Simulation summary

formula; symmetry; functional; result
tetragonal MgMnVF6; P42nm; r2SCAN+U; "high-frequency edge of the phonon DOS 557 cm⁻¹; maximum longitudinal phonon frequency at the Gamma point 557 cm⁻¹; DOS-weighted average phonon frequency ω_av 284 cm⁻¹; θ_D (from mean phonon frequency) 546 K; largest gap in the vibrational density of states (VDOS) 0 cm⁻¹; zero-point vibrational energy (ZPVE) 52.9 meV/atom"
monoclinic La2NiTiO6; P21/c; r2SCAN+U; "high-frequency edge of the phonon DOS 710 cm⁻¹; DOS-weighted average phonon frequency ω_av 317 cm⁻¹; θ_D (from mean phonon frequency) 608 K; largest gap in the vibrational density of states (VDOS) 75 cm⁻¹; zero-point vibrational energy (ZPVE) 58.9 meV/atom; mass-specific isochoric heat capacity at 298 K 0.418 J g⁻¹ K⁻¹"